DFT results

- BaW2O4(PO4)2 (P21/c): r²SCAN elastic constant (C46) 0.3 GPa
- β-Ga2Se3 (Cc): r²SCAN elastic constant (C46) -8.4 GPa